DFT-HSE06 predicts that a •N≡Ga3 center near the interface of SiO2 on GaN(1-100) (0.8 Å into the GaN from interface 1, total charge 0, reaction: N• + H2 → N-H + H) (remark: one path at one site in one model; the products have a lower arrangement; not checked against measurements) has a reverse reaction barrier of 0.56 eV and a ΔE = E_final − E_initial of -0.49 eV. LC-ωPBE predicts that a Si dangling bond (backed by one Ge, one O and one Si) near the interface of HfO2/SiO2 on Si0.75Ge0.25(001) strained to Si (0.6 Å into the Si0.75Ge0.25 from interface 1, the upper (001) face of Si0.75Ge0.25 against SiO2, total charge 0, reaction: Si• + HF → Si-F + H) (remark: one path at one site in one model; the released atom ends up bonded, not free; an end point may not be fully relaxed; not checked against measurements) has a reverse reaction barrier of 2.17 eV. HISS gives a Si-centred dangling bond with O₂Si back-bonds near the interface of SiO2 on Si(001), model #2 (0.9 Å into the amorphous SiO2 from interface 1, total charge 0, reaction: Si-H + HF → Si-F + H2) (remark: one path at one site in one model; not checked against measurements) a reverse reaction barrier of 2.79 eV. rev-vdW-DF2//r²SCAN+rVV10 gives the etch step *HfF4 + HF(g) → *HfF4-F + H (on 1 O) (HF splitting its H-F bond) on a-HfO2 with 6.7 F/nm² (at a site where one Hf atom starts bonded to O at 1.96, O at 2.03, O at 2.03, F at 2.16, F at 2.18, F at 2.25, F at 2.43 Å, 1.19 nm² cell) (remark: not checked against measurements; a barrierless path may exist; a higher saddle may lie on the way; one patch of a glass that a learned potential made; one site of one small amorphous model; other bonds change too; the product isn't quite the equation's; the saddle covers only a later part of the step; the saddle covers only part of the step; the surface is metastable, as it has a lower form) an activation energy of the reverse reaction of 0.09 eV. r²SCAN+rVV10 gives the etch step (*O)(*Si)(*SiH)SiF + HF(g) + H2O(g) → (*O)(*SiH)SiF2 + *SiH + H2O(g) (HF breaking the Si-Si back bond, with H2O as the proton's relay; O inserted in one of its back bonds) on Si(100)(2×1) with two H atoms per dimer (one on each Si) (1.18 nm² cell) (remark: this method missed its lab check on barriers; a higher saddle may lie on the way; the saddle covers only a later part of the step; the saddle covers only part of the step) a ΔE‡_rev (adsorbed products → TS) of 1.87 eV. DFT-HSE06 predicts that an O vacancy near the interface in HfO2/SiO2/Si(001) (1.1 Å into the amorphous HfO2 from interface 2, the first interface of SiO2 with HfO2, total charge +1, reaction: H in the O vacancy → the vacancy + H on a nearby anion) (remark: one path at one site in one model; the products have a lower arrangement; not checked against measurements) has a reverse reaction barrier of 0.46 eV and a ΔE = E_final − E_initial of 2.59 eV. HSE06-D3(BJ)//r²SCAN+rVV10 with a CCSD(T) cluster correction predicts that the reaction H2(g) + F* → H* + HF(g) (exchange with a surface group; the two bonds swap partners) at a surface Ge atom on F-covered Ge(111) (1.25 nm² cell) (remark: not checked against measurements; a state may be no true minimum) has a ΔE‡_rev (adsorbed products) of 2.08 eV. HISS gives an O vacancy near the interface of amorphous Al2O3 on amorphous InGaZn4O7 (2.6 Å into the amorphous InGaZn4O7 from interface 2, total charge 0, reaction: the O vacancy + H2 → 2 H on its cations) (remark: one path at one site in one model; not checked against measurements) a reverse reaction barrier of 1.55 eV. HISS gives V_O near the a-HfO2/a-InGaZn4O7 interface (1.8 Å into the amorphous InGaZn4O7 from interface 1, total charge +1, reaction: H in the O vacancy → the vacancy + H on a nearby anion) (remark: one path at one site in one model; more than one step, with one saddle converged; the products have a lower arrangement; not checked against measurements) a reverse reaction barrier of 1.06 eV. DFT-r2SCAN gives an O vacancy near the interface of amorphous HfO2 on amorphous In3GaZn2O8 (0.8 Å into the amorphous HfO2 from interface 1, total charge +2, reaction: H in the O vacancy + H on a nearby anion → the vacancy + H2) (remark: one path at one site in one model; not checked against measurements) a reverse reaction barrier of 1.11 eV. DFT-r2SCAN gives non-defect O atom near the interface of a-InGa3Zn2O8 with an a-Al2O3 overlayer (0.8 Å into the amorphous InGa3Zn2O8 from interface 2, total charge +1, reaction: O-H → H on another O, sought towards the channel's middle) (remark: one path at one site in one model; an end point may not be fully relaxed; a higher saddle may be missing; not checked against measurements) a reverse reaction barrier of 0.56 eV. HISS gives a C dangling bond (backed by three Si) near the interface of Al2O3 on 4H-SiC(0001) (1.0 Å into the 4H-SiC from interface 2, the C face, (000-1), of 4H-SiC against Al2O3, total charge 0, reaction: among the atoms of C• + H2, a step that breaks C-H and Al-H and forms C-H, Al-H and Al-H) (remark: one path at one site in one model; a more direct path may be much lower; the dangling bond's spin starts on another atom; an end point may not be fully relaxed; more than one step, with one saddle converged; the same calculation in HSE06 missed its lab check) a reverse reaction barrier of 0.72 eV. DFT-HSE06 gives an N dangling bond (backed by two Si) near the interface of nitrided SiO2 on Si0.75Ge0.25(110) strained to Si (0.3 Å into the amorphous SiO2 from interface 2, total charge +1, reaction: N-H → bare N + H in a nearby bond) (remark: one path at one site in one model; the atom ends bonded to another, not bare; the bonds that change differ from those named; a carrier stays in the bands, so the reacting atoms have another charge; not checked against measurements) a reverse reaction barrier of 2.51 eV and a ΔE = E_final − E_initial of 0.73 eV. DFT-r2SCAN predicts that non-defect O atom near the interface of a-InGaZnO4 with an a-SiO2 overlayer (5.6 Å into the amorphous SiO2 from interface 2, total charge +1, reaction: among the atoms of O-H, a step that breaks O-H and forms O-H) (remark: one path at one site in one model; a more direct path may be much lower; the end is hardly a minimum; not checked against measurements) has a reverse reaction barrier of 0.03 eV. DFT-r2SCAN predicts that a regular Si-Si bond near the SiO2/Si0.5Ge0.5(001) interface with Si0.5Ge0.5 strained to Si (1.6 Å into the Si0.5Ge0.5 from interface 1, total charge 0, reaction: Si-Si + HF → Si-F + H-Si) (remark: one path at one site in one model; the products have a lower arrangement; not checked against measurements) has a reverse reaction barrier of 1.68 eV and a ΔE = E_final − E_initial of 0.21 eV. DFT-HSE06 predicts that an O vacancy near the interface of amorphous HfO2 on amorphous In2O3 (2.4 Å into the amorphous In2O3 from interface 1, total charge 0, reaction: the O vacancy + H2 → 2 H on its cations) (remark: one path at one site in one model; a route with other bond changes is lower; an end point may not be fully relaxed; may include a change elsewhere in the stack; not checked against measurements) has a reverse reaction barrier of 0.91 eV.